{"compound": "Cu2Ta4O11", "space_group": "P-1", "method": "HSE06", "computed band gap [eV]": 2.00}
{"compound": "Sr7H12F2", "space_group": "P-6", "method": "r2SCAN", "theoretical density [g/cm3]": 3.57, "decomposition energy (negative if stable) [meV/atom]": 60, "cohesive energy (E_coh) [eV per atom]": 3.13}
{"compound": "Sb1 Sn1 Te3", "space_group": "P21/m", "system": "(001) surface", "method": "r2SCAN+rVV10", "work function Φ [eV]": 4.98}
{"compound": "ZnGa2Se2S2", "space_group": "C2", "method": "r2SCAN+rVV10", "mean atomic volume [Å3/atom]": 22.1}
{"compound": "wurtzite-derived Mg2SbN3", "system": "(201) surface", "method": "r2SCAN+rVV10", "remark": "may be polar", "specific surface energy [J/m^2]": 1.78}
{"compound": "Cu3 Mn2 O4 S3 Sr3", "space_group": "Pmm2", "method": "HSE06", "computed band gap [eV]": 0.00}
{"compound": "CuCd2MnS4", "space_group": "I-42m", "system": "neutral Cu vacancy, Cu-rich", "method": "r2SCAN", "E_f [eV]": 1.79}
{"compound": "Cs8 I8 O48 Sn7 Te1", "space_group": "C2", "method": "r2SCAN", "rigidity modulus [GPa]": 20, "E [GPa]": 53}
{"compound": "MnC2H3PO6·2H2O", "space_group": "P21/c", "method": "r2SCAN+U+rVV10", "exfoliation energy [meV/Å²]": 51.0}
{"compound": "Co3Ge", "space_group": "Cmcm", "method": "r2SCAN", "site magnetic moment (max.) [μ_B]": 1.98, "magnetization [T]": 1.08, "magnitude of the spin polarization at the Fermi level [%]": 33, "energy of the lowest non-ferromagnetic order relative to the ferromagnetic state [meV per magnetic atom]": 40}
{"compound": "Ga1 N1 Zr3", "space_group": "Cmcm", "system": "He interstitial", "method": "r2SCAN", "Δμ_tot of the cell upon incorporation of a single He atom [μ_B]": 0.00}
{"compound": "Mg3 Ni2", "space_group": "P-3m1", "method": "r2SCAN", "rigidity modulus [GPa]": 23, "E [GPa]": 63}
{"compound": "Al1 Ga1 Na2 Te4", "space_group": "I-42m", "system": "(100) surface", "method": "r2SCAN+rVV10", "specific surface energy [J/m^2]": 0.27}
{"compound": "Ir1 O5 Sr2", "space_group": "R3", "method": "r2SCAN", "rigidity modulus [GPa]": 46, "E [GPa]": 117}
{"compound": "Li2NdCuOSe2", "space_group": "P4/nmm", "method": "r2SCAN+rVV10", "mean atomic volume [Å3/atom]": 17.3}
{"compound": "Zr3Nb2Ga3B", "space_group": "P63/mcm", "system": "(11-20) surface", "method": "r2SCAN", "specific surface energy [J/m^2]": 1.95}